Task: estimate the DFT (PBEsol) result for AlCu in P4/mmm, tetragonal (on the lattice of CuNi).
Answer: electronic DOS in a window of about ±0.2 eV centered on the Fermi energy 0.312 states/eV per atom